r2SCAN predicts that hexagonal GaMo₃Se₃ (P6₃/m) has a ΔH_f of -0.44 eV atom⁻¹.

r²SCAN+rVV10 gives orthorhombic Cs₂KGeBr₅ (Cmc2₁) a ΔH_f of -1.54 eV atom⁻¹.

r2SCAN predicts that rhombohedral RhPd₂AuIn₄ (R-3m) has a ΔH_f of -0.43 eV atom⁻¹.

r2SCAN gives Pd2SeS (P-4m2) a ΔH_f of -0.40 eV atom⁻¹.

r2SCAN gives monoclinic LaPd₃Ga₉ (C2/m) a ΔH_f of -0.45 eV atom⁻¹.

r2SCAN gives rhombohedral zinc sulfide (ZnS) (R3m) a ΔH_f of -0.98 eV atom⁻¹. In experiments on ZnS (β, F-43m), the formation enthalpy is -1.05 eV/atom.

r2SCAN predicts that tetragonal ZrNbCu (P4/nmm) has a ΔH_f of -0.08 eV atom⁻¹.

r²SCAN+rVV10 predicts that trigonal NaTlMgCl₆ (P-31c) has a ΔH_f of -1.64 eV atom⁻¹.

r2SCAN gives tetragonal Zr₃Ir (I-42m) a ΔH_f of -0.57 eV atom⁻¹.

r2SCAN gives NaMgScF6 (P-31c) a ΔH_f of -3.82 eV atom⁻¹.

r2SCAN gives tetragonal Pt₆InSb (P4/mmm) a ΔH_f of -0.33 eV atom⁻¹.

r2SCAN gives orthorhombic Sc₂Ga₃Al (Fmmm) a ΔH_f of -0.59 eV atom⁻¹.

r²SCAN+rVV10 gives monoclinic La₆CoPt₂Br₃ (C2/m) a ΔH_f of -1.27 eV atom⁻¹.

r²SCAN+rVV10 predicts that triclinic C₁₀H₂₄ClGaN₂O₂ (P-1) has a ΔH_f of -0.32 eV atom⁻¹.

r2SCAN predicts that triclinic MnCu₂Zn₈ (P-1) has a ΔH_f of -0.04 eV atom⁻¹.

r2SCAN gives monoclinic Na₄Mn₃CrS₈ (C2/m) a ΔH_f of -1.16 eV atom⁻¹.

r²SCAN+rVV10 predicts that AgCu5Cl12 (P-1) has a ΔH_f of -0.74 eV atom⁻¹.

r²SCAN+U gives orthorhombic Mn₂UPuO₈ (Cmmm) a ΔH_f of -2.70 eV atom⁻¹.

r2SCAN gives orthorhombic Nb₂NiIr₅ (Amm2) a ΔH_f of -0.60 eV atom⁻¹.

r2SCAN predicts that orthorhombic Ti₂Pd₃Al (Cmmm) has a ΔH_f of -0.68 eV atom⁻¹.

r²SCAN+rVV10 gives monoclinic C₁₀H₇BF₂ (P2₁/c) a ΔH_f of -0.39 eV atom⁻¹.

r2SCAN gives Ta9Nb2 (C2/m) a ΔH_f of 0.00 eV atom⁻¹.

r2SCAN gives Ba4SrAl5Ge (P-6m2) a ΔH_f of -0.39 eV atom⁻¹.

r2SCAN gives orthorhombic BaAgZn₂ (Pmmn) a ΔH_f of -0.20 eV atom⁻¹.

r2SCAN gives orthorhombic BaPd₂Sn (Pmmn) a ΔH_f of -0.76 eV atom⁻¹.

r2SCAN gives RuIrCuSi (F-43m) a ΔH_f of -0.31 eV atom⁻¹.

r²SCAN+U predicts that V2WO6 (P42/mnm) has a ΔH_f of -2.42 eV atom⁻¹.

r2SCAN gives tetragonal La₂Pd₄P₃ (I-4m2) a ΔH_f of -1.19 eV atom⁻¹.

r2SCAN gives TiVMnFe (F-43m) a ΔH_f of -0.15 eV atom⁻¹.

r2SCAN gives Sr2Co3RuGe4 (P-4m2) a ΔH_f of -0.40 eV atom⁻¹.

r2SCAN predicts that orthorhombic Ca₁₂MgZn₅ (Immm) has a ΔH_f of -0.14 eV atom⁻¹.

r2SCAN predicts that trigonal Rb₃Cd₂SnF₉ (P-3m1) has a ΔH_f of -2.65 eV atom⁻¹.